According to DFT-LDA, TaRh3 (P63/mmc) has an average DOS within approximately ±0.2 eV of the Fermi level of 0.666 states/eV per atom.

According to EAM (force field), CoPd3Fe3 (R3m, No. 160) (remark: without LO-TO splitting) has a highest phonon wavenumber at q = 0 (without LO–TO splitting) of 272 1/cm.

At the r2SCAN meta-GGA level, Hf5RhRu4 (P4/mmm, No. 123) shows a calculated E_gap of 0.00 eV.

At the MACE-MPA-0 (machine-learned potential) level, MnFe3CoNi3 (Imm2) (remark: without LO-TO splitting) shows a highest phonon wavenumber at q = 0 (without LO–TO splitting) of 248 1/cm.

At the rev-vdW-DF2 level, Ge2Ga2S5 (P-3m1, No. 164) shows an average DOS within approximately ±0.2 eV of the Fermi level of 0.101 states/eV per atom.

At the HSE12 level, WCo4Rh4 (Cm, No. 8) (under biaxial strain of +2% in the (100) plane, other dimensions fixed) (remark: doubtful: the run may have ended in a false, metastable or unconverged electronic or spin state) shows an average DOS within approximately ±0.2 eV of the Fermi level of 0.335 states/eV per atom, a spin polarization near EF of -30.45 % and a maximum spin magnetic moment on a single atom of 2.416 μB.

According to r2SCAN meta-GGA, Hf3Zr2MnGaSb2 (Amm2, No. 38) (non-spin-polarized) has a length of lattice vector a of 3.772 angstrom, a length of lattice vector b of 13.09 angstrom, a cell parameter along the c axis of 7.617 angstrom, a mass per unit volume of 9.594 g cm⁻³ and a mean distance to the closest neighbouring atom of 2.743 angstrom.

According to rev-vdW-DF2, MoPt2Se6 (C2/m, No. 12) has a magnetic moment per atom of 0.17 μB per atom.

According to PET-OMAD-S (machine-learned potential), HfTiNbSn (P4mm, No. 99) has a lowest zone-centre optic mode frequency (negative when imaginary) of 123.5 1/cm.

According to DFT (PBEsol), Ru3Mo3Ni2 (P4mm) (on the lattice of W3Mo3Ni2) has a K0 of 202 GPa.

According to MS2, RbLiPbF6 (P312) (on the lattice of RbLiGeF6) has a calculated E_gap of 4.40 eV.

At the mBEEF level, Y3Te2Se2 (C2/m, No. 12) shows an average DOS within approximately ±0.2 eV of the Fermi level of 0.284 states/eV per atom.

According to mTASK, Sr2CoH5 (I4mm, No. 107) has an average electron effective mass of 1.52 m_e.

According to DFT-LDA, C2H2N6O4 (P21/c) (at 4.5 GPa) has a calculated E_gap of 2.61 eV.

According to mBEEF, Mo3ReS6Te2 (Cm, No. 8) (P = 2 GPa) has an average DOS within approximately ±0.4 eV of the Fermi level of 0.239 states/eV per atom.

According to r2SCAN+rVV10, H5NCl2 (Imm2) (remark: doubtful: it includes the strain energy of another functional's geometry) has an enthalpy of formation of -0.68 eV/atom.